Computed values

Calculations on KLi₂RhF₆ (C2/c) with HSE06 hybrid DFT yield a calculated direct band gap of 4.61 eV and a calculated energy gap including spin-orbit interaction of 4.47 eV.
Calculations on PbZr3O7 (P21/m) with HSE06 hybrid DFT yield a calculated direct band gap of 4.57 eV, a calculated energy gap including spin-orbit interaction of 3.97 eV and a calculated lowest direct energy gap with spin–orbit effects of 4.29 eV.
Calculations on La₄PtBr₅ (P1̄) with HSE06 hybrid DFT yield a calculated direct band gap of 0.42 eV and a calculated energy gap including spin-orbit interaction of 0.42 eV.
Calculations on Tl2PbMgO6 (R3) with HSE06 hybrid DFT yield a calculated direct band gap of 1.31 eV, a calculated energy gap including spin-orbit interaction of 1.27 eV and a calculated lowest direct energy gap with spin–orbit effects of 1.29 eV.
Calculations on ScSeAt (Pmmn) with HSE06 hybrid DFT yield a calculated direct band gap of 2.08 eV, a calculated energy gap including spin-orbit interaction of 1.39 eV and a calculated lowest direct energy gap with spin–orbit effects of 1.50 eV.
With HSE06 hybrid DFT, we obtain for Ba₃Sc₂WO₉ (P3̄m1) a calculated direct band gap of 3.96 eV, a calculated energy gap including spin-orbit interaction of 3.79 eV and a calculated lowest direct energy gap with spin–orbit effects of 3.86 eV.
Calculations on Sn₆SiO₈ (P6₃mc) with HSE06 hybrid DFT yield a calculated direct band gap of 2.54 eV, a calculated energy gap including spin-orbit interaction of 2.52 eV and a calculated lowest direct energy gap with spin–orbit effects of 2.54 eV.
Calculations on CaIn₂F₈ (C2/m) with r2SCAN meta-GGA yield a calculated direct band gap of 4.81 eV.
Calculations on NaVO(PO4) (Pnma) with HSE06 hybrid DFT yield a calculated direct band gap of 3.39 eV.
With HSE06 hybrid DFT, we obtain for RbCeSn₂Br₈ (P1̄) a calculated direct band gap of 3.83 eV.
Calculations on Cu₂GeTe₃ (Cc) with HSE06 hybrid DFT yield a calculated direct band gap of 0.31 eV and a calculated energy gap including spin-orbit interaction of 0.00 eV.
Calculations on Na₂FeF₅ (C2/c) with HSE06 hybrid DFT yield a calculated direct band gap of 4.98 eV.
Calculations on Ag₂PdCl₄ (Cmce) with HSE06 hybrid DFT yield a calculated direct band gap of 2.43 eV and a calculated energy gap including spin-orbit interaction of 2.31 eV.
With r2SCAN+rVV10, we obtain for C₁₈H₈F₆N₂ (P2₁/c) a calculated direct band gap of 2.39 eV.
With r2SCAN+rVV10, we obtain for Cs₂Rb₂BeAs₂ (R3̄m) a calculated direct band gap of 1.27 eV.
Calculations on Ag3SF (C2/m) with HSE06 hybrid DFT yield a calculated direct band gap of 0.67 eV, a calculated energy gap including spin-orbit interaction of 0.60 eV and a calculated lowest direct energy gap with spin–orbit effects of 0.67 eV.